r²SCAN on HSE06 geometries gives Mn on Ga's site next to Sn on Ga's site in wurtzite GaN in P63mc (charge +1, spin 2, about C1 symmetry, nucleus: N with 2 Ga at 1.94 to 1.95 Å, 1 Sn at 2.02 Å and 1 Mn at 2.06 Å, 2.06 Å from the atom with the most spin) (remark: in a test radical the isotropic part was over 25% off the all-electron value) a ¹⁴N isotropic hyperfine coupling constant of 6.61 MHz and an axial part b of the ¹⁴N hyperfine interaction (A∥ = a_iso + 2b) of 0.85 MHz.